{"formula": "ordered Ge₀.₇₅Sn₀.₂₅O₂", "sg": "Immm, No. 71", "xc": "GLLB-SC", "electron band mass [m_e]": 0.26}
{"formula": "SnPtS₄", "sg": "C2/m, No. 12", "xc": "PBE+D3(BJ)", "electron band mass [m_e]": 0.58}
{"formula": "Pb2HfTiO6", "sg": "R3m", "xc": "DFT (PBE)", "electron band mass [m_e]": 1.24}
{"formula": "LaLuAl₂O₆", "sg": "R32, No. 155", "xc": "DFT (PBE)", "electron band mass [m_e]": 1.67}
{"formula": "ordered Ga₀.₈Al₀.₂N", "sg": "R3m, No. 160", "xc": "optB88-vdW", "electron band mass [m_e]": 0.17}
{"formula": "InGa4As5", "sg": "R3m", "xc": "LAK", "electron band mass [m_e]": 0.08}
{"formula": "ordered In₀.₂₅Ga₀.₇₅Se₀.₅S₀.₅", "sg": "P3m1, No. 156", "case": "+1% equibiaxial strain in (0001)", "xc": "PBE+D3(BJ)", "electron band mass [m_e]": 0.12}
{"formula": "ordered PbZnSe₀.₅Te₁.₅", "sg": "R3m, No. 160", "xc": "DFT (PBE)", "electron band mass [m_e]": 0.45}